Sb replacing Pb in PbSnS2 (P3m1) (1 in every 9 substituted) was studied in r2SCAN+rVV10, where its calculated energy separation between the highest filled and lowest empty states equals 0.000 eV. A neutral Ge self-interstitial in Sn3Ge7Si6 (R3m) (48-atom host supercell) was studied in HSE, where its calculated energy separation between the highest filled and lowest empty states equals 0.000 eV. C replacing N (site 2 of 4) in TaNb4V2N7 (P-6m2) (3.57% C substitution) was studied in HSE, where its calculated energy separation between the highest filled and lowest empty states equals 0.000 eV. Within N12, rock-salt InN (Fm-3m) is found to have a calculated energy separation between the highest filled and lowest empty states of 0.000 eV. Ga substituting for Mg (site 3 of 3) in Mg3Hg2ZnTe6 (P3m1) (1 in 9) was studied in HSE, where its calculated energy separation between the highest filled and lowest empty states equals 0.000 eV. Within CAM-B3LYP, Sb replacing Ge in MgSc2GeO6 (R3) (25% Sb substitution) is found to have a calculated energy separation between the highest filled and lowest empty states of 4.214 eV, a total spin magnetic moment of the cell of 1 μB and a largest local magnetic moment (spin contribution) of 0.354 μB. Within DSH, Nb replacing Ca in fluorite CaF2 (12.5% Nb substitution) (remark: doubtful: the cell's symmetry or starting geometry may have kept it from a lower structure) is found to have a calculated energy separation between the highest filled and lowest empty states of 3.466 eV. Mn replacing Hg in zinc-blende HgTe (1 in every 16 substituted) was studied in r2SCAN+rVV10, where its calculated energy separation between the highest filled and lowest empty states equals 0.000 eV.